Simulation summary

- 2L AlTe with parallel GaSe-type layers, sliding AbbA BccB → AbbA CaaC, stacking listed bottom to top, anions in uppercase: r2SCAN+rVV10 (remark: not checked against measurements) shear domain-wall energy per unit length in the FK model 0.658 eV/nm, EDW (tensile wall, FK model) 1.065 eV/nm, tensile soliton width (Frenkel-Kontorova model) 7.20 nm
- bilayer of WSiGeN4 (N-Ge-N-W-N-Si-N from the bottom) on WSiGeN4 (N-Si-N-W-N-Ge-N from the bottom) sliding from AbBcBbA BcCaCcB to AbBcBbA CaAbAaC stacking, stacking listed bottom to top, anions in uppercase: r2SCAN+rVV10 (remark: not checked against measurements) shear domain-wall energy per unit length in the FK model 1.777 eV/nm, EDW (tensile wall, FK model) 2.989 eV/nm, tensile soliton width (Frenkel-Kontorova model) 10.94 nm
- bilayer of WSSe (S-W-Se from the bottom) on WSSe (Se-W-S from the bottom) sliding from AbA BcB to AbA CaC stacking, biaxial strain of -2%, stacking sequence read from the bottom up, capital letters denote anions: optB86b-vdW (remark: not checked against measurements; sensitive to the choice of valence shells) shear domain-wall energy per unit length in the FK model 1.021 eV/nm, EDW (tensile wall, FK model) 1.603 eV/nm, tensile soliton width (Frenkel-Kontorova model) 7.03 nm